Simulation summary

r²SCAN ΔSCF on r²SCAN+rVV10 geometries predicts that a C atom (in C6H17HfN2O; bonded to 3 H and N; one of 2 alike) of the adsorbed product of the step O-Hf(NEtMe)3* + H2O → O-Hf(NEtMe)2(OH)* + HNEtMe (earlier: Hf(NEtMe)4 binds at O-H and loses NEtMe as HNEtMe) on amorphous HfO2 with 6.7 OH groups/nm² (adsorbate coverage of 0.84 per nm²) (remark: not checked against measurements; one small patch, and a learned potential made the glass; the product may have lower forms) has a C 1s core-level shift (CLS) vs. C bonded to 3 H and N in gas-phase TEMAH, averaged over 4 such atoms of -1.15 eV, a C 1s ΔEi, initial-state part, relative to C bonded to 3 H and N in gaseous Hf(NEtMe)4, averaged over 4 such atoms of -0.44 eV and a ΔEFS for C 1s relative to C bonded to 3 H and N in gaseous Hf(NEtMe)4, mean of 4 such atoms of -0.71 eV. HSE06 ΔSCF on r²SCAN+rVV10 geometries gives a C atom (in C10H10O3Sc; bonded to H, 2 C and Sc; C-C 1.41 to 1.42 Å, C-Sc 2.45 Å; one of 5 alike) of the adsorbed product of the step O-Sc(C5H5)2* + O3 → O-Sc(C5H5)(C5H5O3)* (earlier: ScCp3 binds at O-H and loses Cp as CpH) on silanol-terminated SiO2 (α-cristobalite, (101) face) with 4.9 single ≡Si–OH sites per nm² (adsorbate coverage of 0.61 per nm²) (remark: not checked against measurements; the product may have lower forms) a core-level C 1s binding-energy shift (relative to C bonded to H, 2 C and Sc in gaseous ScCp3) of 0.16 eV. PBEsol ΔSCF on r²SCAN+rVV10 geometries gives a C atom (in C9H21O3Ti; bonded to 3 H and C; one of 6 alike) of the adsorbed product of the step O-H* + Ti(OiPr)4 → O-Ti(OiPr)3* + iPrOH on chlorinated α-Al2O3(0001), with 5.1 terminal Cl and 5.1 bridging OH per nm² (coverage 0.73 per nm²) (remark: not checked against measurements; the product may have lower forms) a core-level C 1s binding-energy shift (relative to C bonded to 3 H and C in gaseous Ti(OiPr)4) of 0.94 eV. PBEsol ΔSCF on r²SCAN geometries gives the C_O–C_O complex in baddeleyite (zirconia) (charge 0, on the O site with 4 Zr at 2.15 to 2.27 Å and the O site with 3 Zr at 2.05 to 2.16 Å, atom: C with 1 C at 1.37 Å and 4 Zr at 2.16 to 2.52 Å, part of the defect) (remark: such values missed their lab check; less sure, as charge may have moved towards the hole) a C 1s BE shift referenced to the C_i defect with charge +4 of -8.57 eV. HSE06 ΔSCF on r²SCAN+rVV10 geometries gives a C atom (in C8H21N2Si; bonded to 3 C and N; C-C 1.52 to 1.53 Å, C-N 1.53 Å) of reacted SiH2(NHtBu)2 (split into C8H21N2Si (on Si) and H (on Si)) on bare Si(100), with buckled dimers (p(2×2)) (coverage 0.42 per nm²) (remark: not checked against measurements; other products may be lower) a core-level C 1s binding-energy shift (relative to C bonded to N and 3 C in gaseous SiH2(NHtBu)2) of 0.19 eV.